Simulation summary

crystal, space group, system, theory, remark, surface energy [J/m²]
Pb3MgS3Se, Cm, "(010) facet, 10.2 Å film", HISS, doubtful: it includes the strain energy of another functional's geometry, 0.41